Simulation summary

Q: What does HSE06 give for ordered InGaS2.5Se0.5 in No. 5 (uniaxial strain ∥ [100]: -1.5%)?
A: The lattice parameter a is 11.00 Å, the b is 6.483 Å, the unit-cell parameter c is 6.885 Å, the mass per unit volume is 4.912 g/cm³, the average distance from each atom to its closest neighbor is 2.473 Å and the minimum first-shell distance around In is 2.511 Å.

Task: estimate the PET-OMat-S (machine-learned potential) result for HfTaNb2N4 in No. 99.
Answer: C44 54.53 GPa, ν (Hill average) 0.333, v_L (polycrystal) 6.205 km/s, shear sound speed (polycrystalline) 3.104 km/s and θ_D^el 464.2 K

Q: What does PBEsol+D3 give for BiSbAs2 in No. 160 (uniaxial strain ∥ [1-100]: +1%)?
A: The DOS near E_F (about ±0.2 eV) is 0.229 states/eV per atom, the mean magnitude of the group velocity on the Fermi surface is 5.705 10⁵ m/s, the elastic strain energy is 0.527 meV per atom and the σ (uniaxial, tension positive) is 0.678 GPa.

Task: estimate the r2SCAN result for AgSbAsF12 in No. 1 (remark: doubtful: it includes the strain energy of another functional's geometry).
Answer: E_form -2.13 eV atom⁻¹

Task: estimate the r2SCAN result for PdAg3N in No. 221.
Answer: DOS near E_F (about ±0.2 eV) 0.108 states/eV per atom, isotropically averaged Drude plasma energy 1.867 eV and direction-averaged ρλ 65.13 10⁻¹⁶ Ω m²

Q: What does MACE-MPA-0 (machine-learned potential) give for Ba2PtO4 in No. 65 (remark: without LO-TO splitting)?
A: The ω_max(Γ) is 464 cm^-1.

Task: estimate the LDA result for PbZrP2O8 in No. 164.
Answer: bulk modulus 90 GPa

Task: estimate the r2SCAN result for Au8SF6 in No. 148 (remark: doubtful: two programs disagree under PBEsol).
Answer: unit-cell parameter c 9.839 Å

Task: estimate the r2SCAN result for Ba6SrCa2Zn3 in No. 35 (+3% isotropic strain within the (001) plane).
Answer: atomic volume 46.0 Å³/atom

Q: What does PET-OMat-S (machine-learned potential) give for CaScB4 in No. 191?
A: The atomic volume is 11.1 Å³/atom.

Q: What does HSE06+D3(BJ) give for TaOBr2I in No. 12?
A: The harmonic average of the effective mass of holes over crystal directions is 1.243 m_e, the Hill-averaged shear modulus G_H is 18.91 GPa, the VRH Young's modulus is 46.73 GPa, the Γ-point frequency of the computational cell's topmost phonon branch is 416.6 cm^-1 and the ν (Hill average) is 0.235.

Q: What does SOGGA11 give for ZnTl2SiSe4 in No. 121 (remark: doubtful: it relaxed to a cell whose proportions differ from the given one's by over 8%)?
A: The frequency of the lowest Γ-point optical mode (negative values denote imaginary frequencies) is -76.19 cm^-1.

Task: estimate the r2SCAN result for K3SbTe3 in No. 160 (remark: without LO-TO splitting).
Answer: ω_max(Γ) 170 cm^-1

Task: estimate the optB88-vdW result for Ta2TiAl9 in No. 69.
Answer: atomic volume 15.9 Å³/atom

Q: What does rVV10 give for HfSeH2 in No. 166 (-1% isotropic strain within the (0001) plane) (remark: without LO-TO splitting)?
A: The ω_max(Γ) is 1343 cm^-1.

Task: estimate the PBEsol result for CsCl-type RhIn in Pm-3m (-1% biaxial strain in the (001) plane) (remark: without LO-TO splitting).
Answer: ω_max(Γ) 181 cm^-1